{"compound": "GeN2OTi", "space_group": "Cm, No. 8", "system": "+3% shear, axes [001] and [010]", "method": "PBEsol", "hole mass (harmonic mean over directions) [m_e]": 1.583, "energy relative to the unstrained cell [meV/atom]": 1.027, "shear stress [GPa]": 0.780}
{"compound": "CrF6FeNa2", "space_group": "C2/m, No. 12", "method": "PBE", "density of states within about 0.2 eV of the Fermi level [states/eV per atom]": 0.437, "spin polarisation near the Fermi level [%]": -22.83, "largest spin moment on one atom [μB]": 3.285}
{"compound": "CdTe2Zn", "space_group": "P3m1, No. 156", "system": "under biaxial strain of -0.75% in the (0001) plane", "method": "PBE", "lattice constant a [Å]": 4.475, "lattice constant c [Å]": 7.492, "density [g/cm³]": 5.534, "mean distance to the nearest neighbour [Å]": 2.723, "shortest distance from Te to its first shell of neighbours [Å]": 2.679, "longest distance from Te to its first shell of neighbours [Å]": 2.852}
{"compound": "CaO3Ti", "space_group": "Amm2, No. 38", "method": "RPBE", "electron effective mass [m_e]": 0.84}